DFT results

* orthorhombic Cu₂KBr₂Cl [Cmcm]: r2SCAN+rVV10 theoretical band-gap energy 2.14 eV